Simulation summary

| formula | space group | method | real part of the refractive index | n_max − n_min |
|---|---|---|---|---|
| RbAcS2 | #194 | HSE06, of the electrons alone, at long wavelengths | 1.987 | 0.172 |